First-principles data

1. α-silver gallium oxide (R$\bar{3}$m), for T = 600 K: r²SCAN frequency at 50% cumulative lattice thermal conductivity 98 cm⁻¹, frequency at 90% cumulative lattice thermal conductivity 261 cm⁻¹